Computed values

Crystal, Case, Theory, Remark, C_Q (e²qQ/h) of ⁶⁷Zn [MHz]
amorphous phase of InGaZnO4 (270 K/ps quench), "Zn atom (bonded to 4 O; 3.93 Å from the defect) (the lower in coupling of 2 such) at an O vacancy holding one H (charge +1; as H on metal; the missing O was bonded to 1 In, 1 Ga and 2 Zn; nearest metals Zn at 1.6 Å, In at 2.2 Å, Zn at 2.6 Å, Ga at 3.1 Å and In at 3.4 Å)", HSE06 on r2SCAN geometries, such values missed their lab check; a learned potential made the glass; includes a lasting rearrangement of the glass, 15.9